{"formula": "InGaZnO4", "sg": "P2/m, no. 10", "case": "Sn–Mg complex (Sn_In–Mg_Zn), Ga and Zn ordered in rows, charge +1, on the In site with 6 O at 2.17 to 2.23 Å, atom: O with 1 Mg at 2.03 Å, 1 Sn at 2.08 Å and 2 In at 2.21 to 2.22 Å, 2.0 Å from the defect", "xc": "r2SCAN ΔSCF", "remark": "such values missed their lab check", "O 1s binding energy shift with respect to the corresponding site in the pristine bulk [eV]": 0.62, "O 1s core-level shift with respect to the site-averaged pristine bulk value [eV]": 0.38, "initial-state component of the oxygen 1s XPS chemical shift, referenced to the same crystallographic site in the defect-free host [eV]": 0.50, "final-state contribution to the O 1s core-level shift relative to the same site in the perfect crystal [eV]": 0.12}